Compound, Symmetry, System, Theory, Result
Rh3ScB4, P63/m, -, DFT-r2SCAN, Bader volume averaged over Sc sites 9.1 Å^3; Bader volume averaged over Rh sites 14.9 Å^3; Bader volume averaged over B sites 7.6 Å^3
UPdNaS3, Cmcm, -, DFT-r2SCAN, occupation n_4d per Pd atom 9.1; mean energy of the filled palladium 4d states measured from the valence band edge -2.35 eV; occupation n_6d per U atom 2.7; occupation n_5f per U atom 2.8; mean energy of the filled uranium 5f states measured from the valence band edge -1.04 eV; occupation n_3p per S atom 4.5
SbNSe, P21/c, -, r2SCAN+rVV10, occupation n_5s per Sb atom 1.8; mean energy of the filled antimony 5s states measured from the valence band edge -8.54 eV; occupation n_5p per Sb atom 2.5; mean energy of the filled antimony 5p states measured from the valence band edge -2.82 eV; occupation n_2p per N atom 3.0; mean energy of the filled nitrogen 2p states measured from the valence band edge -6.85 eV
LiNpClF4, C2/m, -, r2SCAN+U, computed minimum direct band gap 2.22 eV; computed E_gap with SO coupling 2.12 eV
IrKRb2H6, Fm-3m, -, r2SCAN with spin–orbit coupling, spin-orbit split-off energy 0.61 eV; valence-band spin splitting Δ_v 0.00 meV; valence-band spin-splitting coefficient α 0.00 eV Å; CB spin splitting 0.00 meV; spin-splitting coefficient α_CB 0.00 eV Å
CrAuSn4, P4/mcc, 119Sn Mössbauer spectrum, DFT-r2SCAN, "δ_IS (Sn, rel. to CaSnO3 or SnO2) 2.40 mm/s; Sn Mössbauer ΔE_Q 1.04 mm/s; V_zz(Sn) -12.5 ×10²¹ V/m²; Sn-site field-gradient asymmetry parameter 0.12"
HfCe2Ca3P6, C2/m, -, DFT-r2SCAN, "m*_h,b 0.84 m0; effective mass of holes in the a direction 0.84 m0; hole effective mass m_h* normal to the (001) plane 1.3 m0"
EuCaH2Br2, P4mm, -, DFT-r2SCAN, energy separation to the next valence band of the same spin 0.00 eV